Calculated properties

Q: What does DFT-HSE06 give for C12H16CdN2O10 (P-1, triclinic)?
A: The calculated band gap is 4.00 eV.

Q: What does DFT-HSE06 give for Cd2Sn2SbAs3 (C2)?
A: The calculated band gap is 0.18 eV.

Q: What does r2SCAN+rVV10 give for K8PaO6 (R-3, rhombohedral)?
A: The calculated band gap is 0.00 eV.

Task: estimate the DFT-HSE06 result for Tl5USe5 (C2/m).
Answer: calculated band gap 1.54 eV

Task: estimate the DFT-r2SCAN result for La2ZrAg (P4/mmm, tetragonal).
Answer: calculated band gap 0.00 eV

Task: estimate the r2SCAN+rVV10 result for Tl2ZnSnTe4 (I-42m).
Answer: calculated band gap 0.53 eV

Q: What does DFT-HSE06 give for C14H12F2N2O3 (P-1, triclinic)?
A: The calculated band gap is 4.15 eV.

Task: estimate the DFT-r2SCAN result for Cs2K4Be2O5 (C2/m, monoclinic).
Answer: calculated band gap 3.29 eV

Task: estimate the DFT-HSE06 result for Ni(NO3)2·6H2O (P-1).
Answer: calculated band gap 5.01 eV

Task: estimate the DFT-HSE06 result for BaZn3V2O8(OH)2 (R-3m, rhombohedral).
Answer: calculated band gap 4.66 eV

Task: estimate the DFT-HSE06 result for C12H10CuIN4 (P-1, triclinic).
Answer: calculated band gap 3.34 eV

Task: estimate the DFT-HSE06 result for AgInAl4Te8 (C2, monoclinic).
Answer: calculated band gap 1.23 eV

Q: What does DFT-HSE06 give for CaMnTi2N4 (Cmcm, orthorhombic)?
A: The calculated band gap is 0.00 eV.

Q: What does DFT-HSE06 give for Li3Mn2PaSe6 (C2/m, monoclinic)?
A: The calculated band gap is 2.16 eV.

Q: What does DFT-HSE06 give for Hf2NbSe6 (C2/m, monoclinic)?
A: The calculated band gap is 0.00 eV.

Task: estimate the DFT-HSE06 result for ordered Ba0.5Sr0.5AgH3 (C2/c, monoclinic).
Answer: calculated band gap 1.23 eV